Calculated properties

transition-state theory on ωB97M-V//r2SCAN+rVV10 run on α-cristobalite SiO2(101) with single silanols (one OH per surface Si) at 4.9 per nm², reaction O-SbCl2* + H2O + H2O → O-SbCl(OH)* + HCl + H2O (co-reactant's ligand exchange; following O-H* + SbCl3 → O-SbCl2* + HCl; the grafted Sb is bonded to one O of the surface), in-plane supercell area 1.63 nm² (remark: r2SCAN+rVV10 missed its lab check on barriers; the products lie above the transition state; the saddle may be that of another motion) finished: log10 of the surface reaction rate constant in s⁻¹, starting from the adsorbed state, at 100 °C = 2.9, log10 of the surface reaction rate constant in s⁻¹, starting from the adsorbed state, at 200 °C = 4.7, log10 of the surface reaction rate constant in s⁻¹, starting from the adsorbed state, at 300 °C = 5.9, log10 of the surface reaction rate constant in s⁻¹, starting from the adsorbed state, at 400 °C = 6.7